Simulation summary

Compound, Space group, Case, Functional, Density of states within about 0.4 eV of the Fermi level [states/eV per atom]
Ti8Ta2C5, P-1, "neutral titanium monovacancy (site 2 of 4), cell size N_atoms = 30", r²SCAN, 0.616